Simulation summary

[r2SCAN+rVV10 shifted to the HSE06 gap] NaTl4In3Br8 (space group R-3m, #166): refractive index at long wavelengths = 2.27, electronic permittivity = 5.14, refractive index at 589 nm = 2.55, birefringence at long wavelengths = 0.003, birefringence at 589 nm = 0.003, onset of direct absorption at 1 per μm = 2.12 eV
[r2SCAN shifted to the HSE06 gap] Cs3K2CeF9 (space group P-3m1, #164): refractive index at long wavelengths = 1.47, electronic permittivity = 2.15, refractive index at 589 nm = 1.48, birefringence at long wavelengths = 0.014, birefringence at 589 nm = 0.015, Abbe number = 57
[r2SCAN shifted to the HSE06 gap] KLiYF5 (space group P2_1/c, #14): refractive index at long wavelengths = 1.45, electronic permittivity = 2.11, refractive index at 589 nm = 1.46, birefringence at long wavelengths = 0.003, birefringence at 589 nm = 0.003, Abbe number = 100
[r2SCAN+rVV10 shifted to the HSE06 gap] SbF5 (space group C2/c, #15): refractive index at long wavelengths = 1.48, electronic permittivity = 2.18, refractive index at 589 nm = 1.48, birefringence at long wavelengths = 0.029, birefringence at 589 nm = 0.031, Abbe number = 72